Computed values

At the SevenNet-0+D3(BJ) (machine-learned potential) level, CsKLiAlH6 (F-43m) (remark: doubtful: the cell and its end members may not have kept one structure) shows an excess enthalpy over a mechanical mixture of Fm-3m K2LiAlH6 and Fm-3m Cs2LiAlH6 of 13.96 meV per atom.